Simulation summary

rhombohedral CaLa2GeO6 in R-3 was studied in hybrid DFT (HSE06), where its computed direct gap E_g^dir equals 6.51 eV and its computed energy gap including spin-orbit interaction equals 6.28 eV.